compound & symmetry & functional & result \\
\hline
C12H24B2F8GdNa5O21 & No. 155 & r2SCAN+rVV10 & Gd-site V_zz -1.15 ×10²¹ V/m²; Gd quadrupolar asymmetry parameter η_Q 0.00; Gd quadrupolar coupling constant C_Q (absolute value) 35.4 MHz; max. NQR freq. (Gd) 17.7 MHz; B-site V_zz -0.188 ×10²¹ V/m²; B quadrupolar asymmetry parameter η_Q 0.00 \\
C24H44Cu2O10 & P-1 & r2SCAN+rVV10 shifted to the HSE06 gap & photon energy at which the direct absorption coefficient reaches 1 μm⁻¹ 4.18 eV; computed energy difference ΔE (absorption onset minus band gap) 0.06 eV; photon energy at which the direct absorption coefficient reaches 10 μm⁻¹ 5.03 eV; α at 589 nm (direct transitions only) 0.00 per μm; theoretical maximum power conversion efficiency of a 0.5 μm thick solar cell from direct absorption 0.0 % \\